Rh (Fm-3m, cubic) (pulled along [111] under a steady isostatic pressure of 8 GPa, otherwise free to deform, stress and strain zeroed after pressurization) was studied in DFT-PBEsol, where its true tensile stress (at 1% tensile strain) equals 5.56 GPa, its true tensile stress (at 2.5% tensile strain) equals 13.2 GPa, its true tensile stress (at 5% tensile strain) equals 24.0 GPa and its true tensile stress (at 7.5% tensile strain) equals 32.6 GPa. Within DFT-HSE06, a Co substitutional on Si in zinc-blende Si0.5Ge0.5 (alloy with ordered site occupancies, energetically preferred defect structure taken separately for each charge) (remark: it may have changed its form; not checked against measurements) is found to have a change in formation energy at +1% strain under uniaxial stress along [110] in the most favourable orientation (charge 0) of -55 meV. a free-standing HfO2 slab (parent phase: non-polar orthorhombic Pbcn, orientation: (101), cation layers: 8) (hkl in the 4.9 × 5.7 × 5.2 Å cell setting, 3 H2O/41 Å² adsorbed on each face) was studied in r²SCAN+rVV10 (remark: not checked against measurements; sensitive to the arrangement of H), where its magnitude of the difference between its faces' vacuum levels equals 0.00 eV and its change in ionisation energy from the bare film (from the bulk band edge, mean of both faces) equals -0.32 eV. The band of the Si-O stretch of O bonded to Hf and Si (mixed with the Hf-O stretch of O bonded to Hf and Si; one mode per cell) at the reacting site before the step Hf-O-H* + HfCl4 → Hf-O-HfCl3* + HCl (earlier: HfCl4 binds at O-H and loses Cl as HCl, then H2O replaces the grafted group's Cl with OH, releasing HCl (three times)) on OH-terminated α-cristobalite SiO2(101) with 4.9 single Si-OH groups per nm² (1.6 nm² supercell) was studied in rev-vdW-DF2, where its mean length of the stretching bonds equals 1.621 Å. Co on Si's site in diamond cubic Si (Fd-3m) (neutral, 1 unpaired electron) was studied in PBEsol (partly with r²SCAN force constants) + T-matrix (remark: not checked against measurements; leaves out scattering by the defect's spin or reorientation; rough, as its electronic state depends on the k-points), where its resonant phonon-scattering frequency equals 1.7 THz. A P substitutional on N in ordered In0.125Al0.875N (Cm, monoclinic) (chemically ordered alloy, 2a site, 4 Al neighbors, mean bond length 1.94 Å) was studied in G0W0@r²SCAN + r²SCAN relaxation energies (remark: the host's gap may be too narrow; not converged with the cell's size; not checked against measurements), where its transition level above valence band (+1/0) equals 0.85 eV. An oxygen divacancy in monoclinic O2Zr (P21/c, monoclinic) (charge -1, spin 1/2, on the O site with 4 Zr at a mean 2.21 Å and the O site with 4 Zr at a mean 2.21 Å, about Ci symmetry, nucleus: Zr with 5 O at 2.06 to 2.26 Å, with the most spin, mean of 2 alike) was studied in DFT-HSE06 (remark: hardly checked against measurements for such a metal; the orbital term is left out, and may be large; the isotropic part lacks core polarization), where its axial ⁹¹Zr hyperfine coupling b (A∥ = a + 2b) equals 7.71 MHz. An N atom (bonded to H and 2 C) of gaseous dimethylamine (HNMe2) (isolated molecule) was studied in PBEsol ΔSCF on r²SCAN+rVV10 geometries, where its core-level N 1s binding energy (from the vacuum level, calibrated to one measured line) equals 404.96 eV and its core-level N 1s binding-energy shift (relative to N bonded to 3 H in gaseous NH3) equals -0.56 eV. Pca2₁ ZrO2 with 3.12% Gd on cation sites and 1.56% F on anion sites (fully relaxed Zr31GdO63F supercell, one special quasi-random structure) was studied in DFT (LDA) (remark: not checked against measurements), where its Hill bulk modulus equals 222 GPa and its Hill shear modulus equals 107 GPa. gaseous NiMe2 (name: dimethylnickel) was studied in r²SCAN-D4//ωB97X-D3(BJ) (remark: not checked against measurements; a ground state's spin is unsure), where its vertical ionization energy equals 8.47 eV, its adiabatic ionization energy equals 7.55 eV and its adiabatic electron affinity equals 1.42 eV. Within transition-state theory on rev-vdW-DF2//r²SCAN+rVV10, the reaction EtOH → OEt* + H* (by O-H scission; EtOH = ethanol) on bare Co(0001) slab (A = 0.84 nm², P = 10 Pa) (remark: this method missed its lab check on sticking probabilities; assumes that the H is carried off; with estimated vibrations) is found to have a log10 of the net rate per site in s⁻¹, ignoring competing reactions (150 °C) of 0.3, a log10 of the net rate per site in s⁻¹, ignoring competing reactions (250 °C) of 0.4, a log10 of the net rate per site in s⁻¹, ignoring competing reactions (350 °C) of 0.6 and a log10 of the net rate per site in s⁻¹, ignoring competing reactions (450 °C) of 0.7. Within DFT (LDA), wurtzite AlN alloyed with La at 33.3% of the cation sites (film orientation (0001), -2% biaxial strain, single quasi-random Al32La16N48 supercell, mono-domain) (remark: not checked against measurements) is found to have an elastic constant C11 of 215 GPa, an elastic constant C12 of 129 GPa, an elastic constant C13 of 107 GPa, an elastic constant C33 of 253 GPa and an elastic constant C44 of 39 GPa.